First-principles data

Formula & Space group & Case & Theory & Remark & Result \\
\hline
reaction C2* → 2 C* on Al/Co-terminated CoAl(110) precovered with 6.6 AlCl per nm² & - & 0.91 nm² of surface per periodic cell & r2SCAN+rVV10//rev-vdW-DF2 & the same calculation in rev-vdW-DF2 missed its lab check on clean surfaces' barriers; the slab's lower magnetic state isn't used & activation energy from the adsorbed reactant 2.32 eV; reverse barrier height, Eb,rev, from products at infinite separation on the surface 2.55 eV; transition-state destabilization relative to the clean surface, both energies referenced to the gas (positive = less stable) 1.23 eV \\
amorphous InZnO_x (In/Zn = 1/2) & - & O atom (bonded to 2 In and 2 Zn; 2.63 Å from the defect) at an O vacancy holding two H (charge 0; as two H on metals; the missing O was bonded to 2 In and 2 Zn; nearest metals Zn at 1.9 Å, In at 2.4 Å, Zn at 2.6 Å, In at 2.8 Å and Zn at 3.0 Å) & r2SCAN & such values missed their lab check; a learned potential made the glass & NQCC C_Q for ¹⁷O -2.12 MHz; asymmetry parameter η of the electric field gradient tensor 0.05 \\
amorphous SiO2 on amorphous InGaZnO4 & - & O atom (bonded to 2 Zn at 1.93 to 2.03 Å, 1 Ga at 1.95 Å and 1 In at 2.04 Å; 2.6 Å from the defect's centre; 3.4 Å into the amorphous InGaZnO4 from the interface) at an O vacancy with added Cl (charge +1; 3.3 Å into the amorphous InGaZnO4 from the interface) in a stack & HSE06 ΔSCF & atoms' shifts narrowly missed their lab check; one small model of the interface; includes a wider rearrangement of the stack & O 1s binding energy shift with respect to the same atom without the defect 0.62 eV \\
reaction C2* → 2 C* on Mo/Si-terminated tetragonal MoSi2(110) & - & - & harmonic transition-state theory on r2SCAN+rVV10//rev-vdW-DF2 & the same calculation in rev-vdW-DF2 missed its lab check on barriers; a much lower path may exist & log10 of the rate constant of the forward reaction in s⁻¹ at 200 °C -10.1; log10 of the rate constant of the forward reaction in s⁻¹ at 300 °C -6.0; log10 of the rate constant of the forward reaction in s⁻¹ at 400 °C -3.1; 300 °C reverse rate constant per site at unit coverages, log10(k/s⁻¹) -10.4 \\
rutile titania & P4_2/mnm & Ga replacing Ti adjacent to a missing O atom, charge +2, spin 1/2, about C1 symmetry, nucleus: Ti with 6 O at 1.90 to 2.01 Å, 4.44 Å from the atom with the most spin & HSE06 & - & ⁴⁷Ti isotropic hyperfine coupling constant -0.62 MHz; ⁴⁷Ti anisotropic hyperfine coupling b (A∥ = a + 2b) -0.15 MHz; ⁴⁷Ti QCC -15.5 MHz; ηQ 0.42; spin-up minus spin-down electron count in the atom's Voronoi cell 0.001 electrons \\
(001)-oriented ferroelectric PbTiO3 film (P4mm) sandwiched between short-circuited ruthenium-terminated RuAl(001) electrodes & - & 16 cation planes, lower termination TiO2, upper termination PbO, CsCl-structured RuAl electrodes epitaxially strained to the film, no intermixing, single domain, P toward the lower interface & r2SCAN+rVV10 & not checked against measurements; the electrode is strained by up to 8.0%; carriers spilled into the film in r2SCAN+rVV10, so barriers and fields reflect a pinned band edge, not the interface & out-of-plane zero-field polarization of the structure at the film center 83.1 μC/cm2; displacement field D in the middle of the film 82.0 μC/cm2 \\
CH3CH2I(ads) on Ru(0001) (1.9 CH3C5H4/nm² preadsorbed) & - & 1.59 nm² of surface per periodic cell & optB88-vdW//rev-vdW-DF2 & the same calculation in rev-vdW-DF2 missed its lab check on clean surfaces; the clean surface's cell may differ in width & adsorption energy penalty vs. the clean surface (positive = weaker binding) 0.18 eV \\
monoclinic zirconium oxide & P2_1/c & La replacing Zr adjacent to interstitial H, charge +1, spin 1/2, about C1 symmetry, nucleus: Zr with 7 O at 2.03 to 2.45 Å, 2.06 Å from the atom with the most spin & DD-PBE0 on HSE06 geometries & a lower, rearranged state exists; the isotropic part is numerically unsure by about 3 MHz; the isotropic part lacks core polarization & a_iso(⁹¹Zr) 13.4 MHz \\
monoclinic (P21/c) Hf0.5Zr0.5O2 with N on 3.12% of the anion sites and F on 3.12% of the anion sites & - & 0 GPa, Hf16Zr16O60N2F2 quasirandom supercell, single configuration & r2SCAN+rVV10 & - & mean BEC of Hf 5.19 e; mean BEC of Zr 5.18 e; mean BEC of O -2.61 e; mean BEC of N -3.18 e; mean BEC of F -1.58 e \\
silicon carbodiimide nitride & Aea2 & Y replacing C & HSE06 & the host's gap may be too narrow; not checked against measurements & (2+/3+) defect level above the top of the valence band 1.19 eV; (2+/3+) defect level below the bottom of the conduction band 4.59 eV; (+/2+) defect level above the top of the valence band 1.69 eV; (+/2+) defect level below the bottom of the conduction band 4.09 eV; (0/+) defect level above the top of the valence band 1.94 eV; donor ionization energy (0/+) 3.84 eV \\
the aqueous half-reaction [WO2F3(H2O)]⁻ + e⁻ ⇌ [WOF3(OH)2]²⁻ & - & - & ωB97M-V/SMD//B3LYP-D4 with no outer waters and a literature proton hydration energy & this method missed its lab check; the method's mean absolute error on like measurements is 0.49 V & standard half-cell reduction potential versus SHE -0.85 V \\
gallium(III) phosphide & F-43m & gallium recoil atom, PKA coordinated by 4 P, 144-atom supercell, 0 K, recoil about 3° off [110] and 38° from the direction to a bonded neighbor, impact parameter 0.2 Å with the Ga atom 3.9 Å ahead, single trajectory, PKA energy 14.3 eV & r2SCAN molecular dynamics & - & final N_vac(Ga) 1; final N_vac(P) 0.00; total number of atoms left in interstitial, off-lattice or antisite positions 1; number of replacement atoms (excluding antisites) 0.00; final PKA displacement 4.6 Å \\
amorphous Ga2O3 & - & Ga atom (with a share of the trapped electrons; neighbours O at 1.81, 1.92 and 1.95 Å; nearest metal Ga at 2.45 Å; 4.79 Å from the defect) at interstitial H (charge -1; as a hydroxyl; nearest metals Ga at 2.4 Å, Ga at 2.5 Å, Ga at 2.7 Å, Ga at 2.9 Å and Ga at 3.2 Å) & r2SCAN ΔSCF & not checked against measurements; a learned potential made the glass; metals trap two of the electrons; includes a lasting rearrangement of the glass; without the cell's charged background, about 0.2 eV higher per unit of positive charge & EB(Ga 2p) − ⟨EB(Ga 2p, defect-free film)⟩ -0.87 eV \\
Mo(110) with no preadsorbed species & - & band of the umbrella of CH3 bonded to Ga (one mode per cell) at the reacting site after the step GaMe3 → GaMe2* + Me*, cell covering 1.1 square nanometres & rev-vdW-DF2 & not checked against measurements; the product may have lower forms & out-of-plane IR intensity per cell 0.0 km/mol \\
amorphous oxide with a metal composition of In:Ga:Zn = 4:1:1 & - & hydroxyl's O at interstitial H (charge -1; with two electrons trapped on metals) & r2SCAN ΔSCF & a learned potential made the glass; without the cell's charged background, about 0.2 eV higher per unit of positive charge; some sites may ionize in a larger cell; some sites aren't minima in HSE06; most sites include a lasting rearrangement of the glass; most sites are probably less stable than at charge +1 & average O 1s chemical shift from the mean oxygen binding energy in the defect-free film (30 sites) 1.22 eV; minimum ΔEB(O 1s) over 30 sites, referenced to the mean for O in the defect-free film 0.43 eV; XPS binding-energy shift of O 1s from the oxygen average in the defect-free film (highest value among 30 sites) 2.72 eV; ΔEB(O 1s) relative to the O average in the defect-free film (mean of the 7 sites coordinated to 2 In) 0.94 eV; average O 1s binding energy of the 7 sites bonded to 2 In and 1 Zn minus the average for O in the defect-free film 1.20 eV; ΔEB(O 1s) relative to the O average in the defect-free film (mean of the 7 sites coordinated to 3 In) 1.28 eV \\
wurtzite GaN & P63mc & Li on Ga's site next to Si on Ga's site, charge +1, spin 1, about C1 symmetry, nucleus: Ga with 4 N at 1.92 to 1.98 Å, 1.94 Å from the atom with the most spin & HSE06 & the isotropic part lacks core polarization & isotropic hyperfine parameter a(⁶⁹Ga) -52.8 MHz; axial hyperfine coupling constant b of ⁶⁹Ga (with A∥ = a + 2b) 0.58 MHz \\